With DFT (r2SCAN), we obtain for SrSCl (Immm) a cell volume per atom of 28 Å³/atom. Calculations on cubic ordered Sn0.5Ge0.5 (F-43m) with DFT (r2SCAN) yield a net magnetic moment μ of 0.0 μB per atom. With r2SCAN, against HSE06's band edges, we obtain for a N interstitial defect (N_i) in tetragonal AlCuHg2Se4 (I-4) a donor energy level below the bottom of the conduction band of 0.32 eV and an ionisation energy of the defect's deepest level with respect to the closer band edge of 0.32 eV. With DFT (r2SCAN), we obtain for orthorhombic N3NaSi2 (Cmc21) a calculated bandgap energy of 5.0 eV. With RPBE, we obtain for the (10-10) surface of hexagonal Al3Ir (P63/mmc) (remark: on (10−10), nearest to Al) a dissociation barrier of adsorbed H2O (RPBE) of 0.29 eV and a DFT-RPBE transition state energy for dissociative chemisorption of H2O of -0.13 eV. With hybrid DFT (HSE06), we obtain for triclinic B6Ge2O16Sr3 (P-1) a calculated Eg^dir of 6.68 eV and a calculated energy gap including spin-orbit interaction of 6.56 eV. With DFT (r2SCAN), we obtain for K2Nb5O9 (P4/mmm) a formation enthalpy of -2.6 eV/atom. With r2SCAN+U, without spin-orbit coupling, over all directions, we obtain for pyrophanite (MnTiO3) (R-3) a CBM effective mass of 4.54 mₑ.